Calculated properties

GGA-PBEsol gives Ti3Ru4Cu (R-3m, No. 166) (in the Ti3Ru4Al lattice) a phonon-limited basal-plane resistivity at 300 K of 31.85 uOhm cm, a c-axis ρe-ph at 300 K of 37.56 uOhm cm, an electron-phonon coupling strength λ of 0.504 and an electronic MFP λe (T = 300 K) of 5.141 nm.